Crystal	Space group	System	Functional	Remark	Mean outward NN displacement Δr around the defect [angstrom]	Largest displacement of a host atom [angstrom]
Ca2 In1 Ir2 Sn3	Cm	V<sub>Ca</sub><sup>0</sup> center (next to 3 In, 3 Ir and 7 Sn), supercell size: 32 atoms	r²SCAN	-	-0.041	0.092
Al1 Ga4 In3 Sb8	Cm	Al<sub>Sb</sub><sup>0</sup> center (site 7 of 8), supercell size: 48 atoms	r²SCAN	-	-0.127	0.186
Cd1 Pb1 Se4 Sn2	Pmmm	Cd<sub>Sn</sub><sup>0</sup> center, supercell size: 32 atoms	r²SCAN	-	-0.086	0.132
Sc3In2GaN6	Amm2	neutral Sc vacancy (site 3 of 3), 24-atom cell	PBEsol	-	0.136	0.380
Pd7Cu	Fm-3m	neutral Cu vacancy, 32-atom cell	r²SCAN	-	-0.013	0.013
Se4 Te1 Zr1	C2/m	V<sub>Te</sub><sup>0</sup> center, supercell size: 36 atoms	r²SCAN+D3(BJ)	doubtful: the cell, or its vacuum, may be too small for this result	0.062	1.042
Al1 Ga1 Mg3 N4	Cc	V<sub>Mg</sub><sup>0</sup> center (site 3 of 3), supercell size: 36 atoms	r²SCAN	-	-0.042	0.372
As1 Ga4 P3	Cmc2<sub>1</sub>	As<sub>P</sub><sup>0</sup> center (site 1 of 2), supercell size: 32 atoms	r²SCAN	-	0.058	0.063
Bi1 In2 Ir1 O8	Cmmm	V<sub>O</sub><sup>0</sup> center (next to 1 Bi, 1 In and 1 Ir), supercell size: 24 atoms	r²SCAN	not the ground state	0.010	0.572
La6Al2O	Fm-3m	neutral La vacancy, 36-atom cell	r²SCAN	-	0.075	0.352
Ti3Ir2Si3	Cmcm	neutral Si vacancy (next to 2 Ir and 7 Ti), 48-atom cell	r²SCAN	-	-0.024	0.332
Al2 N6 Sc3 Y1	C2/m	V<sub>N</sub><sup>0</sup> center (next to 1 Al, 3 Sc and 2 Y), supercell size: 36 atoms	r²SCAN	-	0.053	0.119
Li1 O8 V3	P2<sub>1</sub>/m	v<sub>O</sub><sup>0</sup> center (site 5 of 8), supercell size: 48 atoms	r²SCAN	-	0.389	0.419
B1 Ba1 Bi1 O4	C2/m	V<sub>Bi</sub><sup>0</sup> center, supercell size: 42 atoms	HSE06	-	0.141	1.725
Mn2 S6 Ta1	C2/m	V<sub>Mn</sub><sup>0</sup> center, supercell size: 27 atoms	r²SCAN+rVV10	-	0.026	0.298
Co2 Ir2 Ti1 Zn2 Zr1	P-4m2	V<sub>Zn</sub><sup>0</sup> center (site 2 of 2), supercell size: 32 atoms	r²SCAN	-	-0.044	0.049